Simulation summary

Formula  System  Functional  CN_eff(Ce)  Average bond length l_av of Ce [angstrom]  CN_eff(Hf)  Average bond length l_av of Hf [angstrom]  CN_eff(O)  Average bond length l_av of O [angstrom]
cerium-doped HfO2, antipolar orthorhombic phase (Pbca), dopant concentration 12.5% of cation sites  on a (001) polar-phase template at 0% epitaxial strain, in its own energetically favored orientation, one Hf28Ce4O64 quasirandom configuration  r2SCAN+rVV10  6.8  2.268  6.8  2.142  3.4  2.151